- CaF2 (111)/MgAl2C2 (0001) heterojunction: r2SCAN+rVV10 with HSE06 band edges valence band lineup (CaF2 measured from MgAl2C2) -6.60 eV, conduction band lineup (CaF2 measured from MgAl2C2) 0.367 eV
- InGaP2 (112) [zincblende (110)]/ZnF2 (100) heterojunction: r2SCAN+rVV10 with HSE06 band edges valence band lineup (InGaP2 measured from ZnF2) 3.86 eV, conduction band lineup (InGaP2 measured from ZnF2) -0.511 eV